First-principles data

[GGA-PBEsol] Ga2AlAs2Sb (space group P3m1, trigonal): formation energy = -0.22 eV/atom
[PBEsol0] MgSrPO4F (space group C2/c, monoclinic): calculated band gap = 8.17 eV
[mBEEF] NaRb5O2Te (space group P4/mmm, tetragonal): hole mass (harmonic mean over directions) = 2.853 m_e
[r2SCAN meta-GGA] ordered AgInS1.5Se0.5 (space group C2, monoclinic): formation energy = -0.58 eV/atom
[GGA-PBEsol] La6AsP3Se2 (space group C2), +0.8% biaxial strain in the (100) plane: density of states within about 0.4 eV of the Fermi level = 0.343 states/eV per atom, energy relative to the unstrained cell = 1.250 meV/atom, mean in-plane stress, positive in tension = 0.918 GPa
[HSE06 hybrid DFT] GaSbO4 (space group C2/m, monoclinic): calculated smallest direct gap = 3.449 eV
[HISS] Bi2Mn2Ba (space group I4/mmm, tetragonal): volume = 31.1 Å³/atom
[BEEF-vdW] Al6P5As (space group P3m1, trigonal), at a pressure of 0.5 GPa: volume = 21.2 Å³/atom